Computed values

PBEsol+DMFT at 600 K with a fixed double counting, paramagnetic gives Cu₉Ni₂Y₃ (space group Immm) a paramagnetic DMFT band gap of 0.0 eV, a ratio of the DMFT effective mass to the band mass of 1.09, a DMFT electronic specific heat coefficient per formula unit of 16.0 mJ/(mol K²), a largest unscreened (instantaneous) local moment along one axis within DMFT of 0.96 Bohr magnetons and a largest dynamically screened local magnetic moment along a single axis in the paramagnetic phase (DMFT) of 0.05 Bohr magnetons. PBEsol+DMFT at 600 K with a fixed double counting, paramagnetic gives Cu₄Pt₃Mn (space group Immm) (double counting: fixed, bands: pbesol, kelvin: 600) a paramagnetic DMFT band gap of 0.0 eV, a largest dynamically screened local magnetic moment along a single axis in the paramagnetic phase (DMFT) of 3.92 Bohr magnetons and a largest unscreened (instantaneous) local moment along one axis within DMFT of 4.03 Bohr magnetons. r²SCAN+DMFT at 600 K with a fixed double counting, paramagnetic predicts that TiZr₂C₃ (space group P3̄m1) has a paramagnetic DMFT band gap of 0.0 eV, a ratio of the DMFT effective mass to the band mass of 1.01, a DMFT electronic specific heat coefficient per formula unit of 1.9 mJ/(mol K²), a largest unscreened (instantaneous) local moment along one axis within DMFT of 1.45 Bohr magnetons and a largest dynamically screened local magnetic moment along a single axis in the paramagnetic phase (DMFT) of 0.00 Bohr magnetons. r²SCAN+DMFT at 600 K with a fixed double counting, paramagnetic gives Mn3Fe5 (space group Cmmm) a paramagnetic DMFT band gap of 0.0 eV, a largest unscreened (instantaneous) local moment along one axis within DMFT of 2.83 Bohr magnetons and a local magnetic moment at long times in dynamical mean-field theory of 2.17 Bohr magnetons. PBEsol+DMFT at 600 K with a fixed double counting, paramagnetic gives CoFeSi₂ (space group P2₁) a paramagnetic DMFT band gap of 0.0 eV, a ratio of the DMFT effective mass to the band mass of 1.58, a DMFT electronic specific heat coefficient per formula unit of 15.2 mJ/(mol K²), a largest unscreened (instantaneous) local moment along one axis within DMFT of 1.64 Bohr magnetons and a largest dynamically screened local magnetic moment along a single axis in the paramagnetic phase (DMFT) of 0.42 Bohr magnetons. r²SCAN+DMFT at 600 K with a fixed double counting, paramagnetic gives Ga₅CoDy (space group P4/mmm) (remark: 4f levels left out) a paramagnetic DMFT band gap of 0.0 eV and a ratio of the DMFT effective mass to the band mass of 1.11. PBEsol+DMFT at 600 K with a fixed double counting, paramagnetic gives CoGa2 (space group P4/mmm) a paramagnetic DMFT band gap of 0.0 eV, a ratio of the DMFT effective mass to the band mass of 1.27, a DMFT electronic specific heat coefficient per formula unit of 4.8 mJ/(mol K²), a largest unscreened (instantaneous) local moment along one axis within DMFT of 1.37 Bohr magnetons and a largest dynamically screened local magnetic moment along a single axis in the paramagnetic phase (DMFT) of 0.13 Bohr magnetons. r²SCAN+DMFT at 600 K with a fixed double counting, paramagnetic predicts that Ga₂Co₄FeV (space group R3̄m) has a paramagnetic DMFT band gap of 0.0 eV, a largest unscreened (instantaneous) local moment along one axis within DMFT of 2.79 Bohr magnetons and a largest dynamically screened local magnetic moment along a single axis in the paramagnetic phase (DMFT) of 2.59 Bohr magnetons.